Calculated properties

With PBEsol, we obtain for Ga2NAs(11-20) surface (P3m1) (7.1 Å film) a mean distance to the nearest neighbour of 2.033 Å, a distance between the film's outermost nuclei of 6.655 Å and a shortest distance between two atoms of 1.867 Å.
Calculations on a sheet of FeCoSeTe (Pmm2) (3 layers) with rev-vdW-DF2 (remark: doubtful) yield a mean distance to the nearest neighbour of 2.334 Å, a height between the outermost atoms of 14.31 Å and a mean spacing of the layers of 5.674 Å.
With r²SCAN+D3(BJ), we obtain for a sheet of WMoS3Se (Cm) (2 layers) a mean distance to the nearest neighbour of 2.419 Å, a height between the outermost atoms of 9.585 Å and a mean spacing of the layers of 6.319 Å.
Calculations on the (001) surface of MnSe (Fm-3m) (5.1 Å film) with LDA yield a mean distance to the nearest neighbour of 2.487 Å, a distance between the film's outermost nuclei of 3.014 Å and a shortest distance between two atoms of 2.487 Å.
Calculations on half-Heusler SnAuSc(110) surface (F-43m) (11.3 Å film) with PBEsol yield a mean distance to the nearest neighbour of 2.740 Å, a distance between the film's outermost nuclei of 9.553 Å and a shortest distance between two atoms of 2.649 Å.
Calculations on an atomically thin sheet of hafnium pentatelluride (Cmcm) (1 layer) with r²SCAN+D3(BJ) yield a mean distance to the nearest neighbour of 2.884 Å, a height between the outermost atoms of 5.328 Å, a lattice constant a of 4.011 Å and a lattice constant b of 13.71 Å.
Calculations on the (001) surface of Al (Fm-3m) (6.1 Å film) with PBE yield a mean distance to the nearest neighbour of 2.857 Å, a distance between the film's outermost nuclei of 4.233 Å and a shortest distance between two atoms of 2.857 Å.
Calculations on GaInNAs(11-20) surface (P3m1) (5.6 Å film) with PBE yield a mean distance to the nearest neighbour of 2.171 Å, a distance between the film's outermost nuclei of 4.786 Å and a shortest distance between two atoms of 1.913 Å.
With PBE, we obtain for a (100) thin film of titanium trialuminide (about 10 Å thick, with Ag for the outermost Al) a mean distance to the nearest neighbour of 2.727 Å, a height between the outermost atoms of 7.997 Å and a distance from a replaced site to the nearest atom of the rest of the film of 2.768 Å.
With PBE+D3(BJ), we obtain for an atomically thin sheet of Mo2W2S5Se3 (Cm) (1 layer) a mean distance to the nearest neighbour of 2.434 Å, a height between the outermost atoms of 3.492 Å, a lattice constant a of 3.205 Å and a lattice constant b of 11.08 Å.
With PBEsol, we obtain for Co5Fe2(100) surface (C2/m) (12.2 Å film) a mean distance to the nearest neighbour of 2.395 Å, a distance between the film's outermost nuclei of 11.37 Å and a shortest distance between two atoms of 2.329 Å.
Calculations on an atomically thin sheet of Sn3MgO4 (I4mm) (2 layers) with PBE+D3(BJ) yield a mean distance to the nearest neighbour of 2.086 Å, a height between the outermost atoms of 6.892 Å and a mean spacing of the layers of 4.588 Å.
Calculations on the (110) surface of CsCl-type RuSi (Pm-3m) (12.4 Å film) with PBEsol yield a mean distance to the nearest neighbour of 2.473 Å, a distance between the film's outermost nuclei of 10.39 Å and a shortest distance between two atoms of 2.417 Å.
Calculations on a (101) film of PtS (about 9 Å thick, with Se for the outermost S) with PBEsol yield a mean distance to the nearest neighbour of 2.282 Å, a height between the outermost atoms of 7.869 Å and a distance from a replaced site to the nearest atom of the rest of the film of 2.362 Å.
With PBE, we obtain for MoSnCdO6(11-20) surface (P312) (8.0 Å film) a mean distance to the nearest neighbour of 1.927 Å, a distance between the film's outermost nuclei of 7.613 Å and a shortest distance between two atoms of 1.757 Å.
With PBEsol, we obtain for Sn4Pd(001) surface (Ccce) (12.8 Å film) a mean distance to the nearest neighbour of 2.697 Å, a distance between the film's outermost nuclei of 11.53 Å and a shortest distance between two atoms of 2.633 Å.
With PBEsol, we obtain for a (001)-oriented surface of stolzite (lead tungstate) (6.0 Å film) a mean distance to the nearest neighbour of 1.929 Å, a distance between the film's outermost nuclei of 4.307 Å and a shortest distance between two atoms of 1.770 Å.
Calculations on AgLi2Cl3(010) surface (Immm) (10.5 Å film) with PBEsol yield a mean distance to the nearest neighbour of 2.526 Å, a distance between the film's outermost nuclei of 8.053 Å and a shortest distance between two atoms of 2.416 Å.
With PBEsol, we obtain for NaCl-type tin selenide(001) surface (11.9 Å film) a mean distance to the nearest neighbour of 2.753 Å, a distance between the film's outermost nuclei of 8.810 Å and a shortest distance between two atoms of 2.745 Å.
Calculations on Ga2Ca(10-10) surface (P63/mmc) (3.8 Å film) with r2SCAN yield a mean distance to the nearest neighbour of 2.639 Å, a distance between the film's outermost nuclei of 2.033 Å and a shortest distance between two atoms of 2.376 Å.
Calculations on the (100) surface of TiTaGe2Si2 (C2) (8.5 Å film) with r2SCAN yield a mean distance to the nearest neighbour of 2.589 Å, a distance between the film's outermost nuclei of 6.934 Å and a shortest distance between two atoms of 2.550 Å.
Calculations on α-gallium oxide(0001) surface (R-3c) (6.7 Å film) with PBEsol yield a mean distance to the nearest neighbour of 1.866 Å, a distance between the film's outermost nuclei of 4.505 Å and a shortest distance between two atoms of 1.781 Å.
Calculations on NbScSi2(010) surface (Pmn21) (13.9 Å film) with PBE yield a mean distance to the nearest neighbour of 2.517 Å, a distance between the film's outermost nuclei of 12.26 Å and a shortest distance between two atoms of 2.398 Å.
With PBE+D3(BJ), we obtain for a sheet of HfSSe (P-3m1) (3 layers) a mean distance to the nearest neighbour of 2.580 Å, a height between the outermost atoms of 14.88 Å and a mean spacing of the layers of 5.882 Å.